Computed values

Formula & Space group & System & Theory & Remark & Result \\
\hline
tetragonal niobium monophosphide & No. 109 & under biaxial strain of +2.25% in the (001) plane, other dimensions fixed & PET-OMat-S (machine-learned potential) & - & E(ε) − E(0) 22.20 meV per atom; mean in-plane stress σ∥ (positive = tensile) 9.270 GPa \\
cubic AgCl₆Cs₂Y & No. 225 & ε_biax = +2% in the (001) plane & SevenNet-l3i5 (machine-learned potential) & - & E(ε) − E(0) 1.941 meV per atom; mean in-plane stress σ∥ (positive = tensile) 0.448 GPa \\
rhombohedral PbSn & No. 166 & ε_biax = +1.5% in the (10-10) plane & MACE-MPA-0 (machine-learned potential) & - & E(ε) − E(0) 1.881 meV per atom; mean in-plane stress σ∥ (positive = tensile) 0.675 GPa \\
ZrTiO4 & Pmma & -4.5% biaxial strain in the (001) plane & DFT-PBEsol & - & E(ε) − E(0) 44.34 meV per atom; mean in-plane stress σ∥ (positive = tensile) -12.08 GPa \\
tetragonal PSbSr & No. 129 & ε_biax = +2.4% in the (001) plane & PET-MAD-S 1.6 (machine-learned potential) & - & E(ε) − E(0) 12.44 meV per atom; mean in-plane stress σ∥ (positive = tensile) 2.713 GPa \\
rhombohedral magnesium germanium nitride & No. 160 & ε_biax = -0.8% in the (0001) plane & MACE-MPA-0+D3(BJ) (machine-learned potential) & - & E(ε) − E(0) 1.507 meV per atom; mean in-plane stress σ∥ (positive = tensile) -2.509 GPa \\
trigonal GaN₂Sc & No. 156 & ε_biax = +4.5% in the (11-20) plane & DFT (LDA) & - & E(ε) − E(0) 40.96 meV per atom; mean in-plane stress σ∥ (positive = tensile) 11.73 GPa \\
orthorhombic Mn₂S₃Zn & No. 71 & under uniaxial strain of +4.5% in the [001] direction & MACE-MPA-0 (machine-learned potential) & not the ground state & E(ε) − E(0) 8.188 meV per atom; uniaxial stress (+ tensile, − compressive) 3.332 GPa \\